DFT results

When the reaction HfCp(NMe2)3 → C11H22HfN3* + H* (by C-H scission; HfCp(NMe2)3 = (cyclopentadienyl)tris(dimethylamido)hafnium) at a full inhibitor layer of (dimethylamino)dimethyl(octyl)silane (bound by SiMe2(nOct)(NMe2) → SiC12H28N* + ½ H2; 1.9 per nm²), less one molecule per cell, on bare Ru(0001) (1.57 nm² cell) is calculated with r²SCAN+rVV10 (remark: not checked against measurements; the reference layer relaxed to a lower form), the ΔE‡ relative to the separated reactants is -0.33 eV, the activation energy Ea referenced to the adsorbed state is 1.00 eV, the shift of the transition-state energy by the inhibitor, inhibited less uninhibited surface, each at its best site is 2.73 eV and the energy change of reaction from isolated reactants to adsorbed products is -1.10 eV.
When the reaction SiH2(NEt2)2 → SiH(NEt2)2* + H* (SiH2(NEt2)2 = bis(diethylamino)silane) at a full inhibitor layer of butanethiol (bound by BuSH → C4H9S* + ½ H2; 6.1 per nm²), less one molecule per cell, on pristine W(110) (1.48 nm² cell) is calculated with optB88-vdW//r²SCAN+rVV10 (remark: not checked against measurements; the inhibitors move aside, over an unknown barrier; the reference layer relaxed to a lower form; the top may be a constrained point on the way into the layer), the ΔE‡ relative to the separated reactants is 3.00 eV and the shift of the transition-state energy by the inhibitor, inhibited less uninhibited surface, each at its best site is 6.29 eV.
When the reaction HfCl4 → HfCl3* + Cl* at a full inhibitor layer of octylphosphonic acid (bound by OctPO3H2 + OH* → PC8H17O3* + H* + H2O; 5.0 per nm²) on amorphous HfO2 with 6.7 OH per nm² (1.19 nm² cell) is calculated with r²SCAN+rVV10 (remark: not checked against measurements; from a constrained structure, not a true saddle; one patch of a glass that a learned potential made; the reference layer relaxed to a lower form), the ΔE‡ relative to the separated reactants is 2.80 eV, the activation energy Ea referenced to the adsorbed state is 3.16 eV and the shift of the transition-state energy by the inhibitor, inhibited less uninhibited surface, each at its best site is 5.07 eV.
When the reaction [C6H6N]* + NiCp2 → C5H5* + [C6H6N]Ni(C5H5) (NiCp2 = bis(cyclopentadienyl)nickel) at a full inhibitor layer of aniline (bound by aniline → C6H6N* + ½ H2; 4.5 per nm²) on clean (100) surface of TiN (1.78 nm² cell) is calculated with r²SCAN+rVV10 (remark: not checked against measurements; a structure isn't fully relaxed; from a constrained structure, not a true saddle), the ΔE‡ relative to the separated reactants is 3.80 eV.